{"formula": "molybdenum trifluoride (MoF3)", "sg": "Pm-3m", "xc": "HSE06", "formation energy [eV/atom]": -2.6}
{"formula": "ordered MgSe0.5S0.5", "sg": "R-3m", "xc": "HSEsol", "formation energy [eV/atom]": -1.5}
{"formula": "RbMg8Se8Br", "sg": "Imm2", "xc": "r2SCANh", "formation energy [eV/atom]": -1.5}
{"formula": "indium oxyfluoride (InOF)", "sg": "Fddd", "xc": "r2SCAN", "formation energy [eV/atom]": -2.3}
{"formula": "Yb2Mg(BO3)2", "sg": "R-3m", "xc": "r2SCAN+rVV10", "formation energy [eV/atom]": -3.0}
{"formula": "BaSrIn2Ge2", "sg": "P6_3/mmc", "xc": "r2SCAN", "formation energy [eV/atom]": -0.6}
{"formula": "BaCaHg2O4", "sg": "R-3m", "xc": "HSEsol", "formation energy [eV/atom]": -1.7}
{"formula": "Li6Mn5O12", "sg": "C2/m", "xc": "r2SCAN+U", "formation energy [eV/atom]": -2.1}